YInSe3 (P3m1); HSE06+D3(BJ); conduction-band effective mass 0.19 m0